compound & space group & system & functional & result \\
\hline
ZrSSe & C2/m & neutral Zr interstitial, 36-atom cell & r2SCAN+D3(BJ) & max. displacement of host atoms 0.128 Å \\
1T-hafnium disulphide & P$\bar{3}$m1 & - & PBE+D3(BJ) & cell volume per atom 21.6 Å³ per atom \\
HfZr2TiSi4 & Pm & - & DFT-r2SCAN & a-axis lattice constant 5.226 Å; cell parameter along the b axis 3.747 Å; cell length c 6.864 Å \\
Sn$_{2}$PtS$_{4}$Se$_{2}$ & P3m1 & - & PBE+D3(BJ) & a-axis lattice constant 3.697 Å; cell length c 16.52 Å \\